According to HSE06 hybrid DFT, HgSbP(11-20) in #156 (9.6 Å thick) has a calculated smallest direct gap of 0.563 eV. According to r²SCAN+SOC, the (11-20) surface of Y3PdAg2 in P-3m1 (7.5 Å film) has a density of states within about 0.2 eV of the Fermi level of 0.844 states/eV per atom. At the MACE-MPA-0 (machine-learned potential) level, Y5GaGe3 in Cm shows a volume of 24.2 Å³ per atom. At the MACE-MPA-0 (machine-learned potential) level, Au6Cu3Ga2 in #2 shows a shear modulus (Hill average) of 19.95 GPa, a Young's modulus (Hill average) of 56.50 GPa, a Poisson's ratio (Hill average) of 0.416, a longitudinal speed of sound in a polycrystal of 3.148 km/s, a transverse speed of sound in a polycrystal of 1.192 km/s and an elastic Debye temperature of 158.9 K. According to r2SCAN meta-GGA, a neutral vacant S site (site 4 of 4) in CdS (cadmium sulphide) in #160 (cadmium-rich, 32 atoms/cell) has a defect formation energy of 1.44 eV. According to DFT (PBEsol), the (100) surface of TaRuCo2 in I4/mmm (7.4 Å film) has a density of states within about 0.2 eV of the Fermi level of 1.222 states/eV per atom. At the DFT (PBEsol) level, Ru2PtAl3 in #65 shows an energy of formation of -0.86 eV per atom. According to HSE06 hybrid DFT, YTaIr2Sb2 in #31 (remark: doubtful: it includes the strain energy of another functional's geometry) has an energy of formation of -0.98 eV per atom. At the N12 level, CuAu5Sn4(110) in #79 (17.8 Å thick) shows a calculated band gap of 0.00 eV. According to r2SCAN meta-GGA, Pb replacing In in Ca2Cu3InGa4 in #115 (1/4 substitution) has a lattice constant a of 4.182 Å, a lattice constant c of 10.73 Å, a mean distance from the doped site to its 8 nearest neighbours of 2.872 Å and a change in volume per atom of 0.657 %. At the mBEEF level, BaMgPdAl(11-20) in #160 (11.2 Å thick) shows a work function of 3.04 eV. According to r2SCAN meta-GGA, Sr2OPo in #129 has a volume of 28.3 Å³ per atom. At the PET-MAD-S 1.6 (machine-learned potential) level, Ti replacing Y in Y2ScTe2 in #127 (1/12 substitution) shows a substitution energy of 1.79 eV. At the N12 level, Ag4CuAl3(110) in #10 (7.4 Å thick) shows a work function of 4.24 eV. At the HISS+SOC level, K replacing Sr in ordered Ba0.5Sr0.5Al2 in #216 (1/4 substitution) shows a density of states within about 0.4 eV of the Fermi level of 0.434 states/eV per atom. At the HSE06 hybrid DFT level, the (110) surface of Ta4NbW in P4/mmm (4.6 Å film) shows a work function of 4.71 eV. According to DFT (PBEsol), ordered Sn0.4Ge0.6Te(010) in #8 (8.5 Å thick) has an ionization potential of 4.54 eV. At the DFT (PBEsol) level, a neutral vacant Te site (site 1 of 3) in ordered Mg0.25Hg0.75Te in #31 (32 atoms per supercell, pure elements as reference) shows a defect formation energy of 1.58 eV. According to MACE-MPA-0 (machine-learned potential), Sn replacing Co in CaF2-type cobalt disilicide (1/8 substitution) has a substitution energy of 4.57 eV. According to HSEsol, Ra2TeH2(101) in #139 (4.2 Å thick) has a calculated smallest direct gap of 2.679 eV. At the optB88-vdW level, Au2AgIn2Sn in P-4m2 (remark: doubtful) shows a density of states within about 0.4 eV of the Fermi level of 0.394 states/eV per atom. According to DFT (PBEsol), LaRhSi2 in #11 has a density of states within about 0.2 eV of the Fermi level of 0.616 states/eV per atom, a shear modulus (Hill average) of 58.89 GPa, a Young's modulus (Hill average) of 152.9 GPa, a Poisson's ratio (Hill average) of 0.298, a longitudinal speed of sound in a polycrystal of 5.561 km/s and a transverse speed of sound in a polycrystal of 2.981 km/s. According to r²SCAN+rVV10, W substituting for Mn in MnAl6 in Cmcm (1 in 4) has a substitution energy of 0.84 eV. At the SCAN+rVV10 level, Cd replacing Ag in Ag2ZnSnS4 (silver zinc tin sulfide) in #121 (1/8 substitution) (remark: doubtful: it includes the strain energy of another functional's geometry) shows a substitution energy of -0.22 eV.